| Formula | Space group | System | Method | Substitution energy [eV] |
|---|---|---|---|---|
| Sr2Ag4Zn3In | C222 | Hg substituting for Zn (8-fold site), 1 in 9 | PBEsol | -0.32 |